G0W0@ωB97X-D3(BJ)//ωB97X-D3(BJ) gives gaseous Si(NMe2)3(OMe) (name: tris(dimethylamino)(methoxy)silane) (remark: not checked against measurements) a binding energy of occupied level 17 (counted from the highest, with levels of like energy grouped) of 20.1 eV, a binding energy of occupied level 18 (counted from the highest, with levels of like energy grouped) of 20.9 eV, a binding energy of occupied level 19 (counted from the highest, with levels of like energy grouped) of 22.5 eV, a binding energy of occupied level 20 (counted from the highest, with levels of like energy grouped) of 22.8 eV, a binding energy of occupied level 21 (counted from the highest, with levels of like energy grouped) of 27.5 eV and a binding energy of occupied level 22 (counted from the highest, with levels of like energy grouped) of 30.8 eV.

G0W0@ωB97X-D3(BJ)//ωB97X-D3(BJ) gives gaseous SeMe(NiPr2) (name: (diisopropylamido)(methyl)selenium) (remark: not checked against measurements) a binding energy of occupied level 17 (counted from the highest, with levels of like energy grouped) of 20.4 eV, a binding energy of occupied level 18 (counted from the highest, with levels of like energy grouped) of 22.2 eV, a binding energy of occupied level 19 (counted from the highest, with levels of like energy grouped) of 23.0 eV, a binding energy of occupied level 20 (counted from the highest, with levels of like energy grouped) of 23.9 eV, a binding energy of occupied level 21 (counted from the highest, with levels of like energy grouped) of 25.0 eV and a binding energy of occupied level 22 (counted from the highest, with levels of like energy grouped) of 27.9 eV.